First-principles data

| compound | system | method | isotropic elastic dipole in charge state -1 with the Fermi level at the VBM (positive for lattice expansion) [eV] |
|---|---|---|---|
| ZB indium phosphide | Mn_In, lowest-energy structure taken separately for each charge | DD-r²SCAN | -2.9 |